Computed values

formula  symmetry  system  method  calculated smallest direct gap [eV]
ordered Si₀.₅Ge₀.₅  Cm, No. 8  -  RPBE  0.962
SnSSe  Cm, No. 8  +1.2% biaxial strain in the (100) plane  GLLB-SC  1.448
TiSrO₂Se  Pmm2, No. 25  -  PBE  1.209
Tl₃PBr₆  Fm-3m, No. 225  at 1 GPa  PW91  0.383